We ran SOGGA11 on PbMoSe3Te (Pm) and found that its DOS within ~0.2 eV of E<sub>F</sub> is 0.588 states/eV per atom.